Crystal; Case; Method; Remark; Isotropic ⁸⁷Sr hyperfine coupling a [MHz]; Axial ⁸⁷Sr hyperfine coupling b (A∥ = a + 2b) [MHz]
tetragonal TiSrO3; Vac_Ti center, charge -3, spin 1/2, about C1 symmetry, nucleus: Sr with 12 O at 2.44 to 2.97 Å, 2.44 Å from the atom with the most spin, mean of 2 alike; DD-PBE0 on HSE06 geometries; "this charge is never the stable one; some of the distortion may be the host's own; the isotropic part lacks core polarization"; 3.15; -0.26